Simulation summary

| compound | space group | system | theory | result |
|---|---|---|---|---|
| LuCoO3 perovskite | Pnma | - | TASK | TASK-calculated energy separation between the lowest direct gap and the fundamental gap 0.00 eV |
| Nb3ReOs | R-3m | (11-20) face | DFT-r2SCAN | surface energy σ 2.9 J/m² |
| NaIr4Si4 | P4/mmm | - | DFT-r2SCAN | density 11.29 g cm⁻³; energy relative to competing phases 113 meV/atom; atomisation energy per atom 5.93 eV per atom; density of states at the Fermi level 0.12 per eV per atom |
| Pb3Ir2S3 | R-3 | (01-12) face | r²SCAN+rVV10 | surface energy σ 0.9 J/m² |
| ordered Mg0.5Zn0.5As2 | F222 | - | DFT-r2SCAN | magnetic moment per atom 0.0 μ_B/atom |
| NiCuSb2 | P-3m1 | (01-12) face | RPBE | CO adsorption energy using the revised PBE functional of Hammer, Hansen and Nørskov -0.93 eV |
| PdHf7O16 | P1 | - | DFT-r2SCAN | average volume per atom 11 Å3/atom |
| Re8Al7Si9 | P4mm | H at an interstitial site (H_{i}) | DFT-r2SCAN | H binding energy (one added atom) -1.65 eV; ΔV_rel(H_i) 4.6 Å³; H-induced change in net cell magnetic moment (one atom added) 0.00 μ_B |